Calculations on Hg3Se2Te (space group P-3m1) with PBE yield a formation energy of -0.03 eV per atom.